Calculated properties

formula  system  method  remark  result
SiO2 (amorphous, Si-CH3 coverage 4.1 nm⁻²)  N atom (in a molecule with no bond to the surface; bonded to H, N and C; donating an H bond to O) of intact adsorbed benzotriazole, coverage 0.69 per nm²  PBEsol ΔSCF on r²SCAN+rVV10 geometries  its lab check passed, but had no case like this; one small patch, and a learned potential made the glass  N 1s binding energy (referenced to the vacuum level of the adsorbate-free surface, calibrated to one measured line) 405.44 eV
β-Si3N4(0001) with 6.0 NH2 and 6.0 NH per nm²  surface N atom (bonded to 2 H, and to C of the adsorbate; accepting an H bond from N; 0.7 Å above the adsorbate-free surface's top heavy atom) beside reacted W(CO)6 (turned into C6H2NO6W (with NH2 from the slab, on Si)), coverage 0.67 per nm²  HSE06 ΔSCF on r²SCAN+rVV10 geometries  its lab check passed, but had no case like this; other products may be lower  N 1s binding energy (referenced to the vacuum level of the adsorbate-free surface, calibrated to one measured line) 403.73 eV; N 1s chemical shift referenced to the substrate's own N 1s line 3.30 eV